Calculated properties

We ran r2SCAN+rVV10 on the reaction O-[C4H12NSi]* + Ru(acac)3 → O-Ru(acac)2* + [C4H12NSi]acac (Ru(acac)3 = tris(acetylacetonato)ruthenium) at a full inhibitor layer of bis(dimethylamino)dimethylsilane (bound by SiMe2(NMe2)2 + H* → SiC4H12N* + C2H7N; 0.7 per nm²) on methylated amorphous SiO2 with 2.8 Si-CH3/nm² and 1.4 OH/nm² (model of SiOCH) (1.45 nm² cell) (remark: not checked against measurements; a higher saddle may lie on the way; one patch of a glass that a learned potential made; the slab may have a lower form) and found that its ΔE‡ relative to the separated reactants is 2.49 eV.
When the reaction RuO3(OH)* + H2 → RuHO2(OH)2* on TiN(111), with a full layer of O in the places of the next N, and H on one O in three, carrying the product of O-H* + RuO4 → O* and (RuO4·H)* (0.93 nm² cell) is calculated with r2SCAN+rVV10 (remark: not checked against measurements; the reference surface relaxed to a lower form), the ΔE‡ relative to the separated reactants is 0.00 eV and the reaction energy from the separated reactants to the adsorbed products is -1.34 eV.
When the reaction Si-O + NH3 → Si-NH2 + H-O of one molecule with one Si-O bond in a-SiO2 (1 OH per 6 Si, Si36O75H6 supercell) (at one 1.62 Å bond picked for a low product, with the attacked Si bonded to 4 O, and the leaving O to 2 Si at an angle of 152° to the bond) is calculated with r2SCAN+rVV10 (remark: barely checked against measurements; the glass is a bond-switching model; probably about 0.2 eV too low, to judge by coupled cluster on molecules), the reaction barrier measured from the free molecule and the empty glass is 0.67 eV and the activation energy relative to the molecule's lowest-energy state next to the bond is 1.50 eV.
We ran HSE06-D3(BJ)//r2SCAN+rVV10 on the reaction N-H* + Hf(NMe2)4 → N-Hf(NMe2)3* + HNMe2 (Hf(NMe2)4 = tetrakis(dimethylamido)hafnium) at a full inhibitor layer of acetylacetone (enol) (bound by Hacac + NH2* → C5H7O2* + NH3; 3.4 per nm²) on amorphous Si3N4 with surface densities of 4.3 NH2 and 4.3 NH per nm² (1.16 nm² cell) (remark: not checked against measurements; from a constrained structure, not a true saddle; its edge-sharing tetrahedra may be unusually reactive; one patch of a glass that a learned potential made; the slab has a lower form) and found that its ΔE‡ relative to the separated reactants is 5.07 eV, its transition-state energy relative to the adsorbed state is 6.00 eV and its shift of the transition-state energy by the inhibitor, inhibited less uninhibited surface, each at its best site is 6.00 eV.
When the reaction Si-N + NH3 → Si-NH2 + H-N of one molecule with one Si-N bond in a-SiCN:H with 21 at.% H (modeled as Si46N32C26H28) (at one 1.81 Å bond picked as typical, with the attacked Si bonded to 3 N and 1 C, and the leaving N to 3 Si at angles of 113° and 121° to the bond) is calculated with PBE0-D3(BJ) on r2SCAN+rVV10 geometries (remark: barely checked against measurements; the glass is a bond-switching model; other bonds change too; this glass's gap and easiest reactions may be those of defects; probably about 0.2 eV too low, to judge by coupled cluster on molecules; the search may have missed a lower form), the reaction barrier measured from the free molecule and the empty glass is 2.29 eV and the activation energy relative to the molecule's lowest-energy state next to the bond is 2.18 eV.
When the reaction [C5H7O2]* + Hf(OtBu)4 → OtBu* + [C5H7O2]Hf(OtBu)3* (Hf(OtBu)4 = tetrakis(tert-butoxo)hafnium) at a full inhibitor layer of acetylacetone (enol) (bound by Hacac → C5H7O2* + ½ H2; 2.7 per nm²) on clean (111) surface of copper (1.48 nm² cell) is calculated with r2SCAN+rVV10 (remark: not checked against measurements; from a constrained structure, not a true saddle), the ΔE‡ relative to the separated reactants is 0.72 eV and the transition-state energy relative to the adsorbed state is 1.48 eV.
When the etch step Cl(g) → Cl (on the site's own Si), with none of the surface's bonds parted (the first reaction of Cl• near the Si-Si back bond of (*Si)3SiCl) on Si(111) with a full layer of H, one on each top Si atom (1.15 nm² cell) is calculated with rev-vdW-DF2//r2SCAN+rVV10 (remark: r2SCAN+rVV10 missed its lab check on barriers; a barrierless path may exist; another bond may react more easily; its electronic state is in doubt; semilocal DFT tends to lower or remove radicals' barriers; the etchant has already bound at the start; the saddle may be that of another motion; without the halogen atom's spin-orbit coupling), the saddle-point energy relative to the separated reactants is -1.27 eV.
When the reaction [C8H17S]* + Mo(CO)6 → [C8H17S]Mo(CO)5* + CO at a full inhibitor layer of 1-octanethiol (bound by OctSH + OH* → C8H17S* + H2O; 4.5 per nm²), less one molecule per cell, on amorphous Al2O3 with 7.2 OH per nm² (1.11 nm² cell) is calculated with ωB97M-V//r2SCAN+rVV10 (remark: not checked against measurements; an unconfirmed saddle; one patch of a glass that a learned potential made; the slab has a lower form), the ΔE‡ relative to the separated reactants is 2.18 eV and the transition-state energy relative to the adsorbed state is 2.66 eV.
When the reaction Si-H + HF → Si-F + H2 of one molecule with one Si-H bond in a-SiC:H with 42 at.% H (modeled as Si40C44H60) (at one 1.5 Å bond picked for a low product, with the attacked Si bonded to 1 H and 3 C, and the leaving H to 1 Si) is calculated with rev-vdW-DF2 on r2SCAN+rVV10 geometries (remark: barely checked against measurements; the glass is a bond-switching model; probably about 0.2 eV too low, to judge by coupled cluster on molecules), the reaction barrier measured from the free molecule and the empty glass is 1.00 eV and the activation energy relative to the molecule's lowest-energy state next to the bond is 1.38 eV.
When the reaction Si-O + H2O → Si-OH + H-O of one molecule with one Si-O bond in glassy SiO_x at x = 1.5 (Si44O66 structural model) (at one 1.64 Å bond picked as typical, with the attacked Si bonded to 4 O, and the leaving O to 2 Si at an angle of 124° to the bond) is calculated with rev-vdW-DF2 on r2SCAN+rVV10 geometries (remark: barely checked against measurements; the glass is a bond-switching model; probably about 0.2 eV too low, to judge by coupled cluster on molecules; the highest of 2 saddles; a higher saddle may lie on the way), the reaction barrier measured from the free molecule and the empty glass is 1.52 eV and the activation energy relative to the molecule's lowest-energy state next to the bond is 2.11 eV.
We ran rev-vdW-DF2 on r2SCAN+rVV10 geometries on the reaction Zr-O + H2 → Zr-H + H-O of one molecule with one Zr-O bond in amorphous ZrO2 (lowest found in a search over such bonds) (remark: barely checked against measurements; a learned potential made the glass; probably about 0.2 eV too low, to judge by coupled cluster on molecules; the search is unsure in glasses with a metal; the attacked bond doesn't fully break; a higher saddle may lie on the way) and found that its reaction barrier measured from the free molecule and the empty glass is 0.92 eV.
We ran optB88-vdW//r2SCAN+rVV10 on the reaction O-H* + HfCp(NMe2)3 → O-Hf(C5H5)(NMe2)2* + HNMe2 (HfCp(NMe2)3 = (cyclopentadienyl)tris(dimethylamido)hafnium) at a full inhibitor layer of ethanethiol (bound by EtSH + OH* → C2H5S* + H2O; 3.3 per nm²) on amorphous HfO2 with 6.7 OH per nm² (1.19 nm² cell) (remark: not checked against measurements; a surface atom is drawn up, over an unknown barrier; an unconfirmed saddle; one patch of a glass that a learned potential made) and found that its ΔE‡ relative to the separated reactants is -0.23 eV, its transition-state energy relative to the adsorbed state is 0.91 eV and its shift of the transition-state energy by the inhibitor, inhibited less uninhibited surface, each at its best site is 1.51 eV.